DFT results

Crystal, Symmetry, Method, Average DOS within approximately ±0.2 eV of the Fermi level [states/eV per atom]
rhombohedral Co3BeTa2, "R-3m, no. 166", DFT-r2SCAN, 0.845